When a (331)-oriented surface of CuS [F-43m] is calculated with DFT (r2SCAN), the specific surface energy is 0.61 J m-2.

We ran DFT (r2SCAN) on a (211)-oriented surface of cubic Hf3N4 (remark: may be polar) and found that its specific surface energy is 2.21 J m-2.